orthorhombic Bi3TaO7 (space group C2221) | G0W0 with the Bethe-Salpeter equation (from r2SCAN) | lowest G₀W₀-BSE excitation energy at Q = 0 3.42 eV | binding energy E_b of the lowest singlet exciton (G₀W₀ bands) 0.24 eV
orthorhombic Sr2AgO3 (space group Immm) | r²SCAN | E_form -2.1 eV/atom
HfTi3Nb4 (space group P-4m2) | PBEsol | ρ 8.19 g/cc | energy relative to the most stable decomposition products 69 meV/atom | D(E_F) 1.96 per eV per atom
orthorhombic RbAlO2 (space group Pbca) | HSE06 | calculated minimum direct energy gap 5.73 eV
chalcopyrite BeCN2 (space group I-42d), (110) surface | r2SCAN+rVV10 | surface energy γ 2.1 J/m2
monoclinic Y2W3O12 (space group P21/c) | r²SCAN | volume per atom 13 Å³ per atom
CuPt-ordered Ga2AsP | r²SCAN | total magnetic moment per atom 0.0 μB/atom
trigonal Ir9Si5 (space group P-3m1) | r²SCAN | modulus of rigidity 84 GPa | tensile modulus 228 GPa
chalcopyrite ZnSiAs2 | r2SCAN+rVV10 | K_0 80 GPa
zinc-blende GaSb (space group F-43m) | r2SCAN+rVV10 | E_form -0.2 eV/atom [observed: formation enthalpy -41.7 kJ/mol (ZnS type, 298 K)]
orthorhombic Rb2PdTe (space group Cmcm) | HSE06 | calculated energy band gap 1.7 eV
CdGa2SnAs4 (space group I-4), temperature: 300 | r2SCAN+rVV10 | phonon thermal conductivity along the c axis at room temperature from r2SCAN Boltzmann transport calculations 10.92 W/m-K
monoclinic Zr10Co5Ir4CuSn2Bi8 (space group P2) | r²SCAN | total magnetic moment per atom 0.0 μB/atom
YNbB4 (space group P6/mmm) | r²SCAN | ρ 5.94 g/cc | energy relative to the most stable decomposition products 49 meV/atom | cohesive energy E_c 6.63 eV/atom | D(E_F) 0.15 per eV per atom
monoclinic Hg5S4O14 (space group C2) | rev-vdW-DF2 | E_form -1.0 eV/atom
Sc3Pt2AuSnSb2 (space group P3m1) | r²SCAN | total magnetic moment per atom 0.0 μB/atom
half-Heusler MgAuSn (space group F-43m) | r²SCAN | smallest eigenvalue of the plasma frequency tensor 6.78 eV | E_p,mid/E_p,max of the three principal plasma energies 1 | integrated solar absorptance A_sol of an optically flat surface 34 % | luminous transmittance in daylight (10 nm film) 69 % | plasmonic figure of merit −ε′/ε″ at 633 nm 1.34 | R(633 nm) 62 %
orthorhombic MgAl3SiAs5 (space group C2221) | r²SCAN | ρ 3.66 g/cc | energy relative to the most stable decomposition products 15 meV/atom | cohesive energy E_c 3.68 eV/atom
orthorhombic MgSnO2F2 (space group Pmma), element: Sn | PBEsol, harmonic | lowest non-acoustic phonon frequency at Γ using the PBEsol functional (negative values denote imaginary modes) 54 cm⁻¹ | highest Γ-point phonon frequency without LO-TO splitting (PBEsol) 753 cm⁻¹ | lowest phonon frequency at cell-doubling q-points (PBEsol, negative if imaginary) 23 cm⁻¹ | most negative phonon frequency (PBEsol, 0 if no imaginary modes) 0 cm⁻¹ | maximum phonon frequency (PBEsol) 754 cm⁻¹ | PBEsol mean phonon frequency ⟨ω⟩ 335 cm⁻¹
tetragonal MgCu9Sn2 (space group P-4m2) | r²SCAN | volume per atom 14 Å³ per atom
hexagonal Tc2Os3C (space group P63/mmc), (10-10)-oriented surface | r²SCAN | workfunction 5.0 eV
hexagonal LaCu2Al3 (space group P6/mmm) | r²SCAN | 300 K resistivity of 8-nm-wide square nanowires calculated with the r²SCAN functional 31.7 μΩ cm
Nb19Ge5 (space group P2/m) | r²SCAN | modulus of rigidity 75 GPa | tensile modulus 198 GPa
orthorhombic Ag2AuPSe4 (space group Pmn21) | r²SCAN | ρ 6.52 g/cc | energy relative to the most stable decomposition products 58 meV/atom | cohesive energy E_c 2.93 eV/atom
trigonal NiZrS2 (space group P3m1), start: HSE06, carriers: electrons | G₀W₀@HSE06, with spin-orbit coupling where it matters, at 300 K | electron DOS effective mass (G0W0) 3.04 mₑ
Hf2ZrTiN4 (space group R-3m) | isotropic Eliashberg theory in PBEsol | superconducting T_c within the isotropic approximation to Eliashberg theory 7.1 K
monoclinic GaV2O4F (space group C2/m) | r2SCAN+U (remark: the magnetic order is undecided) | largest site-resolved magnetic moment 1.55 Bohr magnetons | magnetisation μ_0M 0.50 T | FM stabilisation energy against the most favourable competing order 0.0 meV per magnetic atom
orthorhombic GePS (space group Pnma) | r²SCAN | calculated energy band gap 0.6 eV
tetragonal Be2Si2C3 (space group P42/nmc) | GW (G₀W₀@r2SCAN) | calculated energy band gap 1.9 eV
monoclinic Na6Cu3Ti2SnO12 (space group C2/m) | r2SCANh | calculated energy band gap 2.8 eV
Al2WSiON4 (space group P3m1) | r2SCAN+rVV10 | modulus of rigidity 80 GPa | tensile modulus 201 GPa
orthorhombic Ga2GeSbAs (space group Imm2) | r2SCAN+rVV10 | K_0 65 GPa